Computed values

compound	system	theory	remark	[E(slab + n H2O) − E(bare slab) − n E(H2O)]/n [eV]
vacuum-separated ZrO2 (101) slab containing 8 cation planes and constructed from the non-centrosymmetric orthorhombic structure (space group Pca2_1)	top and bottom surfaces each with 1 adsorbed H2O per 37 Å² cell, polar direction c	r²SCAN on r²SCAN+rVV10 geometries	the same calculation in r2SCAN+rVV10 missed its lab check; includes the effect of the field from its faces' net charge; it may have no barrier to the lower form; only metastable	-1.907